Computed values

1. Cd2Mg2Se3Te (space group R3m), neutral Cu_i, 32-atom cell, from the pure elements: r2SCAN+D3(BJ)-ATM (remark: doubtful: it includes the strain energy of another functional's geometry) formation enthalpy 2.1 eV
2. MgTiZr2 (space group P4/mmm), neutral Ti_i, 36-atom cell, from the pure elements: r2SCAN formation enthalpy 2.1 eV
3. Ni2SnY5 (space group Fmmm), neutral V_Sn, 32-atom cell, from the pure elements: r2SCAN formation enthalpy 2.9 eV
4. HgP2 (space group P-3m1), neutral P vacancy, 27-atom cell, P-rich: LDA (remark: doubtful: it includes the strain energy of another functional's geometry) formation enthalpy 1.9 eV
5. Ge4Rh6Zr (space group P-6m2), neutral V_Ge (9-fold site), 33-atom cell, from the pure elements: HSE06 (remark: doubtful: it includes the strain energy of another functional's geometry) formation enthalpy 4.0 eV
6. MnRh3Zn4 (space group P4/mmm), neutral V_Mn, 32-atom cell, from the pure elements: r2SCAN formation enthalpy 0.8 eV
7. HfMoSi4 (space group P4/mmm), neutral V_Si (9-fold site), 24-atom cell, from the pure elements: r2SCAN (remark: doubtful: a label or description may not fit the structure that was computed) formation enthalpy 2.0 eV
8. C3Hf2Nb2 (space group P-1), neutral V_C (next to 3 Hf and 3 Nb), 35-atom cell, from the pure elements: PBEsol formation enthalpy 2.6 eV
9. C3Si2W (space group P3m1), neutral H_i, 24-atom cell, from the pure elements: PBEsol formation enthalpy 0.0 eV
10. CSiTiV (space group Pmm2), neutral vanadium antisite on the titanium site (12-fold site), 32-atom cell, from the pure elements: PET-OMAD-S (machine-learned potential) formation enthalpy 0.4 eV
11. Sc3ZrO6 (space group P21/m), neutral O vacancy (site 2 of 6), 40-atom cell, from the pure elements: r2SCAN formation enthalpy 7.2 eV
12. Ca3Ni2Zn2Sb4 (space group P-3m1), neutral Ni vacancy, 33-atom cell, from the pure elements: r2SCAN formation enthalpy 0.1 eV
13. MgPbSe6Sn4 (space group P2/m), neutral V_Se (site 3 of 4), 24-atom cell, from the pure elements: WC (remark: doubtful: it includes the strain energy of another functional's geometry) formation enthalpy 2.4 eV
14. GeO8Si2Sn (space group P-4), neutral V_O (next to 1 Si), 24-atom cell, from the pure elements: HSE06 formation enthalpy 3.4 eV
15. Hf3ZrS6Se2 (space group P3m1), neutral Zr-on-Hf antisite (site 3 of 3), 36-atom cell, from the pure elements: mBEEF (remark: doubtful: it includes the strain energy of another functional's geometry) formation enthalpy -0.1 eV
16. Mg8SrZn4 (space group C2/m), neutral Mg_Zn, 26-atom cell, from the pure elements: PBEsol formation enthalpy 0.3 eV
17. Ti5V8 (space group R-3m), neutral O_i, 52-atom cell, Ti-rich: LDA (remark: doubtful: it includes the strain energy of another functional's geometry) formation enthalpy -5.8 eV
18. Al3GaMg2O8 (space group R3m), neutral Al_Mg (4-fold site), 56-atom cell, from the pure elements: r2SCAN formation enthalpy 1.1 eV
19. AsAuC2Ti4 (space group P-6m2), neutral As_Au, 32-atom cell, from the pure elements: LDA (remark: doubtful: it includes the strain energy of another functional's geometry) formation enthalpy -0.8 eV
20. AlSiSrZn2 (space group I4mm), neutral V_Sr, 25-atom cell, from the pure elements: PBEsol (remark: doubtful) formation enthalpy 3.3 eV
21. BaFeNiP2 (space group C2), neutral Ba vacancy, 30-atom cell, from the pure elements: r2SCAN+rVV10 (remark: doubtful: it includes the strain energy of another functional's geometry) formation enthalpy 3.5 eV
22. Ca2Pt7CuP3 (space group I-4m2), neutral Ca vacancy, 26-atom cell, from the pure elements: PET-OMAD-S (machine-learned potential) formation enthalpy 3.7 eV
23. AlMg3Zn8 (space group Cm), neutral Al_Mg (next to 1 Al, 3 Mg and 12 Zn), 36-atom cell, from the pure elements: OFR2 (remark: doubtful: it includes the strain energy of another functional's geometry) formation enthalpy 0.7 eV
24. AgPt9Y2 (space group P4/mmm), neutral V_Pt (site 4 of 4), 24-atom cell, from the pure elements: HSE06 (remark: doubtful: it includes the strain energy of another functional's geometry) formation enthalpy 1.2 eV